AM05 gives a (001) surface slab of In₂NiCa (thickness ≈ 8 Å, Cd substituted for the outermost In) a computed band gap of 0.00 eV.

DFT-r2SCAN predicts that a neutral Ti-on-Sn antisite in TiAu2Sn in P4/mmm (32-atom cell, from the pure elements) has a defect formation energy of -0.35 eV.

DFT-r2SCAN gives a Ge atom occupying a Si lattice site (site 1 of 4) in Ni₃TiSi₈ in R3̄m, #166 (4.17% Ge doping) a density of states within about 0.4 eV of the Fermi level of 0.364 states/eV per atom.

DFT-PBEsol predicts that a Ni atom occupying an Al lattice site in Al₂La₃Mg in P4/mmm, #123 (on 1 of 8 sublattice sites) has a density of states within about 0.4 eV of the Fermi level of 0.804 states/eV per atom.

r²SCAN+SOC gives a (101)-oriented surface of Nb₄Ta₅Zr in P4/mmm, #123 (film 9.7 angstroms in thickness) a density of states within about 0.2 eV of the Fermi level of 1.038 states/eV per atom.

DFT-PBEsol predicts that a (101̄0)-oriented surface of Al₅Co in P3̄m1, #164 (film 7.3 angstroms in thickness) has a work function of 4.27 eV.

DFT (LDA) gives a (100)-oriented surface of AgTiZr in I4mm, #107 (film 9.3 angstroms in thickness) (remark: doubtful: it includes the strain energy of another functional's geometry) a surface energy of 2.05 J/m2.

SevenNet-0 (machine-learned potential) gives Al₂BiBO₆ in C2, #5 a volume of 12.2 Å³/atom.

DFT-r2SCAN predicts that a neutral missing Zn atom in Zn₂Co₅V in I4/mmm, #139 (32-atom supercell, referenced to the pure elements) (remark: doubtful) has a defect formation energy of -1.38 eV.

MACE-MPA-0 (machine-learned potential) gives Al3NiPt in P3m1 a volume of 15.1 Å³/atom.

DFT-HSE06 gives a Sn atom occupying a Bi lattice site (site 2 of 2) in Bi₂CsBr₇ in P1̄, #2 (on 1 of 8 sublattice sites) a lattice constant a of 7.847 Å, a lattice constant b of 9.915 Å, a lattice constant c of 10.72 Å, a mean distance from the doped site to its 6 nearest neighbours of 2.809 Å and a change in volume per atom of -0.657 %.

BLYP predicts that a (001)-oriented surface of SnCdGe₂O₆ in C2/c, #15 (film 10.5 angstroms in thickness) has a computed smallest direct gap of 1.603 eV.

DFT (LDA) gives a neutral Ga-on-Ag antisite (site 2 of 4) in Sr2Ag5Ga3 in P-4m2 (30-atom cell, from the pure elements) (remark: doubtful: it includes the strain energy of another functional's geometry) a defect formation energy of -0.31 eV.

MS0 gives a (112̄0)-oriented surface of Hf₂Mg₃ in R3̄m, #166 (film 11.1 angstroms in thickness) a work function of 3.35 eV.

DFT-HSE06 predicts that a S atom occupying a Br lattice site in a sheet of Sr₂SeBr₂ (on 1 of 14 sublattice sites) (remark: doubtful) has a computed widest gap near the Fermi level of 2.911 eV and a largest spin moment on one atom of 0.754 μB.

MACE-MPA-0 (machine-learned potential) gives a (010)-oriented surface of FeAs₄ in C2/m, #12 (film 11.2 angstroms in thickness) a surface energy of 0.96 J/m2.

MACE-MPA-0 (machine-learned potential) gives NiIr₄ in R3̄m, #166 a volume of 13.9 Å³/atom.

DFT (LDA) predicts that Cd₄PtPdY₃ in Cm, #8 has a density of states within about 0.4 eV of the Fermi level of 0.479 states/eV per atom.

Measurements on AgCl (Fm-3m) find an electron affinity of 3 eV. TPSS gives a (001)-oriented surface of B1 AgCl (film 16.3 angstroms in thickness) an electron affinity of 4.31 eV.

DFT-PBEsol predicts that a Pd atom occupying a Ru lattice site (site 3 of 4) in Ru₃NbTi₂ in P4/mmm, #123 (8.33% Pd doping) has a density of states within about 0.4 eV of the Fermi level of 0.755 states/eV per atom.

MGGAC predicts that the (110) surface of HfAlC2 in P4/mmm (13.5 Å film) has a density of states within about 0.2 eV of the Fermi level of 0.581 states/eV per atom.

DFT-PBEsol gives Mn₄HfP₂ in P4₂/mnm, #136 a bulk modulus of 263 GPa.

DFT-HSE06 predicts that a neutral H interstitial in Nb4Ru in P-1 (35-atom cell) has a density of states within about 0.4 eV of the Fermi level of 0.570 states/eV per atom.

DFT-PBEsol predicts that a Ge atom occupying a Bi lattice site in BiPbO₂Cl in P2₁/m, #11 (on 1 of 8 sublattice sites) (remark: doubtful: it relaxed to a cell whose proportions differ from the given one's by over 8%) has a net spin moment of the cell of 1 μB and a largest spin moment on one atom of 0.175 μB.